m-HfO2, Sr_Hf | HSE06 (remark: the host may rearrange around Sr_Hf(+1)) | total magnetization for charge state q = +1: 1 μB